Calculated properties

Task: estimate the PBEsol (partly with r2SCAN force constants) + T-matrix and Boltzmann transport result for C on In's site in wurtzite InN (P63mc) (charge +1, C relaxed off the site, no free-carrier scattering, 1e20 defects/cm³, averaged over directions) (remark: the same calculation in r2SCAN missed its lab check on dopants that give free carriers; the defect's scattering is probably a little low; from a small supercell, whose images affect the defect strongly; the host's gap nearly or wholly closes in this functional).
Answer: lattice thermal conductivity at 200 K 31.7 W/(m K), lattice thermal conductivity at 400 K 21.1 W/(m K) and lattice thermal conductivity at 600 K 16.6 W/(m K)

Task: estimate the r2SCAN + T-matrix and Boltzmann transport result for a Ti_{Mg} center in MgO (net charge +1, 1 unpaired e⁻, 1E20 defects/cc, free-carrier scattering omitted) (remark: this method missed its lab check on dopants that give free carriers; the defect's scattering is probably a little low; leaves out scattering by the defect's spin or reorientation).
Answer: lattice thermal conductivity at 200 K 75.0 W/(m K), lattice thermal conductivity at 400 K 35.4 W/(m K) and lattice thermal conductivity at 600 K 22.6 W/(m K)

Task: estimate the PBEsol (partly with r2SCAN force constants) + T-matrix and Boltzmann transport result for a Co_{i} center in α-Al2O3 (R-3c) (q = +1, S = 2/2, n_def = 1×10²⁰ cm⁻³, without phonon–carrier scattering, orientational average) (remark: the same calculation in r2SCAN missed its lab check on dopants that give free carriers; the defect's scattering is probably a little low; leaves out scattering by the defect's spin or reorientation).
Answer: lattice thermal conductivity at 200 K 46.4 W/(m K), lattice thermal conductivity at 400 K 20.7 W/(m K) and lattice thermal conductivity at 600 K 14.0 W/(m K)

Q: What does PBEsol (partly with r2SCAN force constants) + T-matrix and Boltzmann transport give for Mo on Si's site in 4H-SiC (P63mc) (4H polytype, quasi-cubic (k) Si site, charge +1, 1 unpaired electron, no free-carrier scattering, 1e20 defects/cm³, averaged over directions) (remark: the same calculation in r2SCAN missed its lab check on dopants that give free carriers; the defect's scattering is probably a little low; leaves out scattering by the defect's spin or reorientation; rough, as its electronic state depends on the k-points; the force constants are rough; sensitive to a small gap between the defect's levels)?
A: The lattice thermal conductivity at 200 K is 228 W/(m K), the lattice thermal conductivity at 400 K is 112 W/(m K) and the lattice thermal conductivity at 600 K is 78.2 W/(m K).

Q: What does PBEsol (partly with r2SCAN force constants) + T-matrix and Boltzmann transport give for a Si_{O} center in rhombohedral ZnInGaO4 (R3m) (ordered cell, (1 Zn, 3 In) environment of the O site, charge +4, Si off-site relaxation like a vacancy–interstitial pair, without free-carrier scattering, defect density 1e20 cm⁻³, directional average) (remark: the same calculation in r2SCAN missed its lab check on dopants that give free carriers; the defect's scattering is probably a little low; the real, disordered material conducts heat much less well; rough, as an atom is too loosely held to be harmonic)?
A: The lattice thermal conductivity at 200 K is 14.9 W/(m K), the lattice thermal conductivity at 400 K is 8.57 W/(m K) and the lattice thermal conductivity at 600 K is 6.30 W/(m K).

Task: estimate the PBEsol (partly with r2SCAN force constants) + T-matrix and Boltzmann transport result for a Ni_{In} center in bixbyite In2O3 (S6 In site, charge state -1, 2 unpaired electrons, phonon scattering by free carriers neglected, 1e20 cm⁻³ defects) (remark: the same calculation in r2SCAN missed its lab check on dopants that give free carriers; the defect's scattering is probably a little low; leaves out scattering by the defect's spin or reorientation).
Answer: lattice thermal conductivity at 200 K 20.7 W/(m K), lattice thermal conductivity at 400 K 8.93 W/(m K) and lattice thermal conductivity at 600 K 5.96 W/(m K)

Q: What does PBEsol (partly with r2SCAN force constants) + T-matrix and Boltzmann transport give for a C_{i} center in ZnO (q = +1, S = 1/2, no electron-phonon scattering, defect density 1e20 cm⁻³, orientational average) (remark: the same calculation in r2SCAN missed its lab check on dopants that give free carriers; the defect's scattering is probably a little low; leaves out scattering by the defect's spin or reorientation; from a small supercell, whose images affect the defect strongly; rough, as an atom is too loosely held to be harmonic)?
A: The lattice thermal conductivity at 200 K is 43.1 W/(m K), the lattice thermal conductivity at 400 K is 22.4 W/(m K) and the lattice thermal conductivity at 600 K is 14.8 W/(m K).

Task: estimate the r2SCAN + T-matrix and Boltzmann transport result for a Ru_{C} center in diamond (C) (net charge +1, 1 unpaired e⁻, 1E20 defects/cc, free-carrier scattering omitted) (remark: this method missed its lab check on dopants that give free carriers; leaves out scattering by the defect's spin or reorientation; rough, as its electronic state depends on the k-points; sensitive to a small gap between the defect's levels).
Answer: lattice thermal conductivity at 200 K 649 W/(m K), lattice thermal conductivity at 400 K 443 W/(m K) and lattice thermal conductivity at 600 K 401 W/(m K)

Q: What does r2SCAN + T-matrix and Boltzmann transport give for interstitial Cl in zinc-blende GaAs (F-43m) (charge +1, no free-carrier scattering, 1e20 defects/cm³) (remark: this method missed its lab check on dopants that give free carriers; the defect's scattering is probably a little low; rough, as an atom is too loosely held to be harmonic)?
A: The lattice thermal conductivity at 200 K is 30.9 W/(m K), the lattice thermal conductivity at 400 K is 18.1 W/(m K) and the lattice thermal conductivity at 600 K is 12.9 W/(m K).

Q: What does PBEsol (partly with r2SCAN force constants) + T-matrix and Boltzmann transport give for Ni on Al's site in wurtzite AlN (P63mc) (charge -1, 2 unpaired electrons, no free-carrier scattering, 1e20 defects/cm³, averaged over directions) (remark: the same calculation in r2SCAN missed its lab check on dopants that give free carriers; the defect's scattering is probably a little low; leaves out scattering by the defect's spin or reorientation; from a small supercell, whose images affect the defect strongly; sensitive to a small gap between the defect's levels)?
A: The lattice thermal conductivity at 200 K is 168 W/(m K), the lattice thermal conductivity at 400 K is 97.1 W/(m K) and the lattice thermal conductivity at 600 K is 70.3 W/(m K).

Q: What does HSE06 (partly with r2SCAN force constants) + T-matrix and Boltzmann transport give for interstitial Cl in wurtzite GaN (P63mc) (charge +1, no free-carrier scattering, 1e20 defects/cm³, averaged over directions) (remark: the same calculation in r2SCAN missed its lab check on dopants that give free carriers; the defect's scattering is probably a little low; rough, as a distortion around the defect is nearly unstable)?
A: The lattice thermal conductivity at 200 K is 70.3 W/(m K), the lattice thermal conductivity at 400 K is 52.6 W/(m K) and the lattice thermal conductivity at 600 K is 42.4 W/(m K).

Q: What does HSE06 (partly with r2SCAN force constants) + T-matrix and Boltzmann transport give for N on O's site in α-Ga2O3 (R-3c) (charge +5, N relaxed off the site, like an interstitial beside a vacancy, no free-carrier scattering, 1e20 defects/cm³, averaged over directions) (remark: the same calculation in r2SCAN missed its lab check on dopants that give free carriers; the defect's scattering is probably a little low)?
A: The lattice thermal conductivity at 200 K is 13.1 W/(m K), the lattice thermal conductivity at 400 K is 7.58 W/(m K) and the lattice thermal conductivity at 600 K is 5.54 W/(m K).

Q: What does HSE06 (partly with r2SCAN force constants) + T-matrix and Boltzmann transport give for a F_{i} center in monoclinic HfO2 (charge state -1, free-carrier scattering neglected, defect concentration 1 × 10²⁰ cm⁻³, directionally averaged) (remark: the same calculation in r2SCAN missed its lab check on dopants that give free carriers; the defect's scattering is probably a little low; the host's anharmonic force constants fit less well than usual)?
A: The lattice thermal conductivity at 200 K is 15.6 W/(m K), the lattice thermal conductivity at 400 K is 8.19 W/(m K) and the lattice thermal conductivity at 600 K is 5.76 W/(m K).

Q: What does HSE06 (partly with r2SCAN force constants) + T-matrix and Boltzmann transport give for interstitial N in zinc-blende BP (F-43m) (charge -1, no free-carrier scattering, 1e20 defects/cm³) (remark: the same calculation in r2SCAN missed its lab check on dopants that give free carriers; may not be converged in the phonon mesh; from a small supercell, whose images affect the defect strongly; rough, as an atom is too loosely held to be harmonic)?
A: The lattice thermal conductivity at 200 K is 445 W/(m K), the lattice thermal conductivity at 400 K is 209 W/(m K) and the lattice thermal conductivity at 600 K is 144 W/(m K).